Task: estimate the r2SCAN+rVV10 result for the band of the As-H stretch of AsH2 bonded to Si (one mode per cell) at the reacting site after the step AsH3(g) → AsH2* + H* (at two bonded surface atoms (bare Si and bare Si)) on Si(110) covered with hydrogen except at the reacting site (1.3 nm² cell) (remark: the product may have lower forms).
Answer: harmonic vibrational frequency 2206 cm^-1, ν_anh (Morse estimate) 2130 cm^-1 and harmonic frequency ω of the deuterated analog (D for H) 1572 cm^-1